Relaxed structures from a DFT study of N on O's site near the interface of amorphous Al2O3 on amorphous InGaZnO4

They can include metastable forms and reference structures, such as a clean host or a free molecule. Learned potentials proposed many of the starting structures, and made any amorphous part.

A periodic cell (Al104Ga40In40NO315Zn40, charge +1), relaxed in HSE06:
540
Lattice="11 11 0 -11 11 0 0 0 25.6374" pbc="T T T"
O -3.383 9.469 0.187
O 0.284 9.89 0.245
Ga -2.713 3.735 0.324
O 7.569 9.424 0.276
Ga -2.687 14.74 0.269
O 0.286 20.92 0.257
In 2.584 15.132 0.372
In 2.556 3.812 0.451
O 5.681 7.095 0.604
Zn 6.937 11.225 0.616
O -5.242 7.223 0.665
Zn -4.059 11.22 0.653
Zn -7.419 11.499 0.66
Zn 3.447 11.779 0.731
In 3.538 7.202 0.98
O -2.061 16.344 1.044
Ga -5.289 5.341 1.078
O -2.016 5.306 1.074
In -0.054 6.126 1.147
In -7.375 7.577 1.058
O 1.447 7.713 1.129
In -1.583 9.074 1.061
Ga -5.262 16.213 1.069
In -0.081 17.157 1.13
O 1.405 18.696 1.091
In -1.578 20.082 1.083
O -5.11 14.191 1.164
O 5.858 14.194 1.197
O 3.864 16.471 1.247
O 3.866 5.203 1.308
O -1.955 2.667 1.645
O -7.641 9.787 1.596
O -7.904 13.149 1.643
O 2.97 13.485 1.55
O -1.913 13.712 1.594
Zn 0.01 13.915 1.559
O 0.397 0.991 1.745
Zn -0.052 2.904 1.652
O 0.318 11.988 1.671
Zn -9.519 9.595 1.836
Zn 1.473 9.582 1.843
O 0.891 4.489 2.208
O 0.858 15.524 2.183
N 2.996 10.639 2.342
O 5.968 11.245 2.332
O -5.184 11.264 2.31
O -1.322 7.5 2.505
O -2.198 10.563 2.477
O -1.32 18.511 2.534
O 8.888 10.527 2.565
Ga -5.173 13.078 2.564
Ga 5.919 13.065 2.587
O -4.606 5.541 2.869
Zn -2.55 5.758 2.932
O 4.296 7.679 2.919
O -4.602 16.535 2.869
Zn -2.512 16.746 2.93
O -6.654 7.705 3.073
Ga -0.62 11.298 3.064
Ga 10.445 11.291 3.138
In 4.542 9.745 3.341
Ga 2.827 13.215 3.312
Ga -8.132 12.996 3.442
O 0.344 9.694 3.491
In -6.698 9.87 3.486
Zn -2.133 13.838 3.499
O 0.459 20.706 3.504
Zn -2.109 2.817 3.577
O 2.56 11.396 3.562
O 1.11 6.752 3.736
O 1.13 17.747 3.701
O -3.819 13.032 3.81
O 4.612 13.564 3.847
O 7.199 13.025 3.9
O -6.376 13.647 3.875
Ga 1.371 4.892 3.976
Ga -0.272 7.952 3.964
Zn -6.017 15.637 3.976
Zn 5.04 15.627 4.005
Ga 1.337 15.906 3.951
Ga -0.222 18.957 3.961
In -3.588 10.9 4.148
O -8.072 11.329 4.146
Zn 2.934 7.175 4.246
In 7.509 10.884 4.224
O -1.695 4.538 4.271
In 6.089 7.217 4.3
In -4.95 7.327 4.292
O 6.216 9.261 4.322
O -1.672 15.518 4.27
Zn 2.951 18.092 4.271
O 1.694 3.016 4.367
O -4.939 9.384 4.428
O 1.644 14.03 4.378
O -0.851 1.441 4.538
O -0.872 12.45 4.473
O 3.239 16.142 4.52
O 3.225 5.219 4.552
Zn 1.63 10.131 4.94
O -3.075 6.899 5.013
O 3.138 8.958 5.023
O -7.973 8.809 5.135
Zn -9.353 10.135 5.05
O -3.05 17.875 5.082
O -2.22 10.067 5.518
Ga 5.685 13.33 5.528
Ga -5.277 13.398 5.51
O 6.169 15.129 5.546
O -4.823 15.206 5.525
Zn 0.143 2.901 5.661
O 8.799 10.11 5.686
Zn 0.089 14 5.659
O -0.334 19.096 5.745
O -0.349 8.11 5.757
O 0.857 4.893 5.876
O 6.486 11.757 5.94
O -4.401 11.877 5.948
O 0.862 15.925 5.857
In -2.747 5.003 5.962
In -2.707 15.977 5.986
O -5.918 6.803 6.114
O 5.03 6.841 6.084
In 2.793 4.017 6.349
In 2.775 15.016 6.335
In -1.21 11.554 6.484
O 4.076 13.274 6.544
In -2.32 8.235 6.597
O -6.854 13.306 6.572
Zn 0.302 6.53 6.712
O 0.895 10.736 6.654
In 9.85 11.503 6.745
Zn 0.313 17.535 6.744
In -2.269 19.218 6.676
O -10.099 10.716 6.752
In -7.088 8.269 6.945
In 3.916 8.343 6.915
O -1.305 13.615 7.01
O -1.264 2.593 7.079
Zn -8.24 11.914 7.098
O 1.497 2.524 7.177
Zn 2.668 11.931 7.177
O 1.45 13.555 7.182
O -6.813 10.368 7.305
O 4.144 10.406 7.317
Zn -5.366 5.376 7.4
O -1.585 6.306 7.367
Zn -5.369 16.389 7.369
O -1.555 17.243 7.393
O 1.788 7.717 7.551
O 1.805 18.651 7.602
In -4.622 10.812 7.673
O -3.558 4.453 7.792
O -3.937 8.805 7.805
O 7.046 8.794 7.827
In 6.442 10.819 7.756
O -3.575 15.428 7.797
Ga 0.846 9.311 7.876
Ga 0.864 20.249 7.903
O 3.985 4.483 7.979
O 3.976 15.474 7.961
O -2.549 11.416 8.148
O 8.459 11.432 8.37
In -2.918 13.55 8.51
In 8.08 13.583 8.544
Ga -6.585 13.711 8.546
Ga 4.381 13.716 8.525
O -0.842 19.9 8.488
O -0.839 9.054 8.61
O 6.062 12.915 8.603
O -4.919 12.88 8.657
In 0.254 3.046 8.796
In 0.242 14.032 8.824
Zn -2.439 5.55 9.008
O -6.781 8.31 9.041
O 4.214 8.331 9.031
Zn -2.434 16.493 9.029
O -7.655 12.153 9.092
O 3.313 12.188 9.122
Ga -7.101 10.201 9.197
Ga 3.89 10.224 9.197
O -5.081 6.095 9.296
O 5.901 6.107 9.259
O -9.015 9.743 9.349
O 1.976 9.77 9.33
O -0.04 1.07 9.43
Zn 2.275 7.594 9.548
O -0.023 12.078 9.494
O -1.536 3.847 9.638
In -4.696 8.135 9.644
O -1.562 14.772 9.643
Zn 2.259 18.573 9.586
In 6.304 8.125 9.66
O -5.288 10.373 9.797
O 5.674 10.43 9.831
O 1.654 3.913 10.024
In -1.627 10.936 9.986
O 1.668 14.908 10.019
Ga -0.989 7.923 10.131
Zn -9.334 11.522 10.063
Ga -1.021 18.927 10.075
O -2.665 7.094 10.219
Zn 1.655 11.495 10.155
O -2.674 18.055 10.216
Ga 4.696 5.293 10.359
O 0.501 6.927 10.367
In 9.389 11.206 10.416
O -6.5 14.438 10.36
O 4.518 14.422 10.36
Ga 4.708 16.285 10.402
O 0.478 17.941 10.402
Zn 6.031 12.354 10.543
Zn -4.861 12.231 10.557
O -2.909 12.497 10.593
O 7.969 12.724 10.653
O 3.209 6.422 10.764
O 3.222 17.42 10.779
Ga 2.859 3.028 11.184
Ga 2.86 14.022 11.186
O -1.226 9.385 11.298
O -1.264 20.366 11.273
In 1.205 5.346 11.617
In 1.188 16.333 11.606
In -1.836 3.045 11.713
O -8.843 12.414 11.663
O 2.165 12.418 11.713
In -1.813 13.839 11.749
O 5.893 8.482 11.949
O -7.607 9.362 11.853
O 3.382 9.36 11.851
O 5.437 5.933 12.018
Zn -3.485 6.362 11.982
Ga -6.774 7.516 11.997
Ga 4.217 7.519 11.979
O -5.098 8.473 11.975
Zn -3.45 17.27 11.965
O -5.565 5.931 12.053
O -5.751 12.22 12.239
O -0.042 3.702 12.293
O 5.233 12.227 12.265
O -0.059 14.694 12.259
Zn -6.003 10.331 12.417
Zn 5.01 10.334 12.371
O -2.888 15.518 12.399
O -0.905 1.031 12.5
O 2.83 4.242 12.534
O -2.898 4.632 12.454
O 2.85 15.261 12.51
O -0.867 12.086 12.797
Ga 0.899 1.25 12.973
Ga -1.198 8.965 13.107
Ga 0.954 12.269 13.077
Ga -1.205 19.905 13.071
O -2.7 7.798 13.227
O -2.709 18.757 13.207
Ga -8.723 9.113 13.323
Ga 2.295 9.119 13.345
Zn 4.356 4.897 13.428
O 0.545 8.292 13.432
O 0.537 19.266 13.418
O 3.268 7.354 13.518
Zn 4.351 15.886 13.462
O 3.258 18.367 13.526
O 0.591 5.628 13.645
Ga -5.063 13.039 13.694
Ga 5.957 13.029 13.707
O 0.607 16.606 13.652
Ga 6.679 8.436 13.763
Ga -4.314 8.455 13.794
O -3.212 13.185 13.777
O 7.82 13.202 13.771
O -9.514 10.748 13.88
O 1.549 10.755 13.933
O -5.125 14.842 14.027
O 5.884 14.828 14.031
Al 0.061 14.994 14.044
Al 0.059 4.014 14.093
Al -3.262 4.094 14.09
O -4.766 10.2 14.087
O 6.255 10.188 14.072
Al -3.242 15.058 14.063
O 0.862 2.436 14.331
O 1.023 13.545 14.345
O 9.501 9.974 14.532
O -1.506 9.949 14.608
Al 0.65 6.994 14.658
Al 0.648 17.977 14.653
In -1.694 12.075 14.799
In 9.302 12.083 14.769
O -1.55 14.813 14.842
O -1.579 3.846 14.86
O -3.524 16.578 15.041
O -3.548 5.602 15.072
O -7.925 9.245 15.109
O 3.113 9.224 15.123
O -5.26 7.626 15.245
O 5.742 7.601 15.219
Al -7.371 7.522 15.338
Al 3.646 7.501 15.332
O 4.129 5.69 15.351
O -5.686 12.46 15.377
O 5.341 12.455 15.394
O 4.127 16.712 15.356
O -0.796 7.24 15.618
Al -9.1 10.447 15.629
O -0.813 18.252 15.582
Al 1.957 10.438 15.675
Al -4.822 10.944 15.687
Al 6.191 10.924 15.677
O 3.057 3.388 15.811
O 1.978 6.77 15.751
Al -5.166 16.683 15.818
O 1.968 17.779 15.757
Al -5.181 5.718 15.861
O 3.085 14.412 15.852
O 0.672 4.256 16.034
Al -1.186 19.993 15.996
Al 1.381 2.511 16.068
Al 2.452 5.042 16.079
Al -2.358 6.5 16.072
Al -1.164 8.978 16.061
Al 1.417 13.531 16.096
O 0.676 15.272 16.127
Al 2.454 16.056 16.101
Al -2.367 17.5 16.063
O -3.18 11.325 16.226
O 7.836 11.312 16.218
O 8.187 8.271 16.343
O -8.785 11.992 16.307
O 2.254 12.004 16.324
O -2.806 8.254 16.381
O 0.471 9.664 16.386
Al -6.411 13.768 16.41
Al 4.606 13.766 16.429
O 0.429 20.681 16.378
O -0.508 1.874 16.459
O -0.462 12.88 16.46
Al -1.21 3.57 16.673
Al -1.157 14.585 16.664
O 5.532 9.747 16.798
O -5.472 9.764 16.812
O -5.253 15.104 16.783
O 5.742 15.117 16.793
Al -4.485 8.233 16.948
Al 6.514 8.219 16.929
O -2.077 5.15 17.214
O -2.912 13.816 17.238
O -2.057 16.15 17.196
O -7.048 7.679 17.292
O 3.964 7.656 17.3
O 8.061 13.813 17.251
O -4.321 17.395 17.349
O -4.352 6.404 17.391
Al -3.724 4.332 17.636
Al -3.707 15.325 17.614
O -8.289 10.17 17.71
O 2.73 10.161 17.702
Al -6.825 9.324 17.848
Al 4.19 9.304 17.849
Al -3.096 12.164 17.777
Al 7.901 12.15 17.775
O 2.506 5.203 17.853
O -6.721 12.934 17.92
O 4.303 12.937 17.943
O 2.528 16.224 17.867
O 1.52 2.582 18.052
Al 0.986 9.58 18.096
Al -8.381 12.051 18.142
O 1.544 13.58 18.073
Al 0.964 20.589 18.092
Al 2.64 12.057 18.154
Al 2.729 6.869 18.332
Al 2.729 17.889 18.336
O -0.685 3.517 18.497
O -0.673 14.519 18.504
O 1.375 7.943 18.573
O -0.804 9.093 18.577
O -4.512 11.551 18.649
Al -0.105 12.797 18.648
Al 1.156 15.313 18.632
O 1.369 18.955 18.567
O -0.802 20.105 18.615
Al -0.121 1.794 18.659
Al 1.149 4.302 18.652
O -4.261 8.505 18.727
O 6.739 8.494 18.712
O 6.49 11.532 18.653
O -10.14 11.216 18.843
O 0.872 11.206 18.839
O -1.669 11.82 18.753
O 9.317 11.821 18.77
O 0.116 5.745 18.911
O 0.126 16.753 18.919
Al -3.792 17.782 19.142
Al -1.546 5.051 19.222
Al -3.794 6.796 19.16
Al -1.536 16.054 19.211
O -3.536 4.74 19.347
O -2.057 6.834 19.344
Al -0.304 7.438 19.287
O -3.537 15.748 19.324
O -2.056 17.835 19.325
Al -0.305 18.447 19.292
Al -5.892 12.515 19.459
Al 5.123 12.508 19.48
O 4.552 9.343 19.634
O -6.45 9.357 19.631
Al -1.511 10.312 19.653
Al 9.475 10.314 19.679
Al -4.618 9.98 19.792
Al 6.381 9.964 19.792
O 3.456 6.737 19.948
O -7.662 11.89 19.884
O 3.343 11.884 19.895
O 3.476 17.748 19.939
O 5.945 6.389 20.337
O 1.902 15.244 20.334
O 1.878 4.244 20.353
O -5.036 6.395 20.371
O -5.024 13.81 20.438
O 0.448 1.925 20.456
O -3.001 10.181 20.5
O 7.984 10.173 20.524
O 0.458 12.918 20.455
O 5.988 13.797 20.476
Al -6.146 7.775 20.731
Al 4.845 7.764 20.733
Al -10.035 11.206 20.73
Al 0.978 11.202 20.723
Al -4.85 15.627 20.771
Al 6.162 15.626 20.796
O -8.942 9.766 20.862
O 2.066 9.757 20.852
Al -7.251 10.473 20.94
O 5.568 11.347 20.886
O -5.43 11.361 20.876
O -1.243 15.717 20.945
O -1.23 4.704 20.954
O 0.109 7.471 21.015
Al 3.758 10.467 20.95
Al 2.96 16.484 21.047
O 0.1 18.486 21.02
Al 2.954 5.474 21.062
O -0.554 10.375 21.087
O -0.571 21.399 21.112
Al 1.307 2.998 21.484
O -4.794 8.797 21.453
O 6.194 8.773 21.466
Al 1.319 14.009 21.463
O 4.38 4.57 21.639
O 4.386 15.58 21.639
Al 0.067 5.772 21.809
Al 1.668 8.167 21.764
Al 6.598 12.648 21.829
Al -4.397 12.663 21.782
Al 0.056 16.785 21.808
Al 1.66 19.176 21.775
O -7.377 8.25 21.998
O 3.615 8.25 22.007
Al -3.39 9.613 22.122
Al 7.578 9.615 22.148
O 1.833 17.291 22.14
O 1.833 6.281 22.159
O -2.74 13.34 22.214
O -3.81 4.845 22.321
O 8.264 13.336 22.264
O -3.826 15.855 22.29
Al -2.126 4.186 22.398
Al -2.15 15.187 22.37
O -10.002 11.478 22.545
O 1.002 11.458 22.54
O -8.301 13.446 22.496
O 2.698 13.45 22.503
O 0.451 3.974 22.646
O 0.46 14.998 22.609
O -7.128 10.93 22.752
O 3.861 10.925 22.768
Al -0.386 10.229 22.864
Al -6.842 14.345 22.897
Al 4.158 14.356 22.895
Al -0.393 21.249 22.888
O -1.927 9.053 22.977
O 9.05 9.086 23.005
O -3.973 11.111 22.992
O 6.974 11.096 23.026
O -1.183 5.917 23.111
O -5.381 13.368 23.107
O 5.603 13.363 23.142
O -1.203 16.946 23.096
O 0.784 8.851 23.277
Al -8.525 11.847 23.305
Al 2.464 11.851 23.312
O 0.765 19.865 23.282
O -5.95 6.471 23.634
O 5.026 6.463 23.601
Al -6.833 7.938 23.622
Al 4.171 7.946 23.626
Al -4.415 5.754 23.723
Al -5.625 10.847 23.702
Al -4.431 16.756 23.699
Al -1.695 7.448 23.762
Al 5.332 10.857 23.761
Al -2.318 12.685 23.826
Al -1.718 18.467 23.763
Al 8.713 12.728 23.878
O -1.681 3.533 24.219
O -3.39 7.145 24.189
O -5.604 9.142 24.227
O -1.018 11.501 24.162
O 10.006 11.543 24.209
O -1.707 14.535 24.156
O -3.419 18.153 24.184
Al 0.098 3.96 24.334
O 5.375 9.143 24.281
Al 0.07 14.928 24.284
O -6.926 14.442 24.664
O 4.081 14.519 24.654
O 2.871 8.082 24.802
O 2.854 19.091 24.757
Al 1.054 8.408 25.006
O 2.138 11.516 24.974
O -8.847 11.556 24.971
Al -5.263 13.624 24.999
Al 5.705 13.654 25.037
Al 1.055 19.407 25.011
O -4.311 4.605 25.121
O -4.313 15.573 25.064
O 1.034 5.141 25.234
O -0.699 7.647 25.232
Al -4.412 8.223 25.168
Al 6.558 8.184 25.207
O -5.786 11.799 25.205
O -3.482 12.936 25.156
O 7.497 12.94 25.175
O 0.946 16.156 25.176
O -0.74 18.688 25.233
O 5.142 11.825 25.263
O 0.543 13.562 25.267
O 0.601 2.602 25.361
Al 0.452 0.751 25.522
Al 0.411 11.74 25.477
